First-principles data

[r²SCAN] BiMo4N12Y3 (No. 5): effective mass of electrons = 1.21 m_e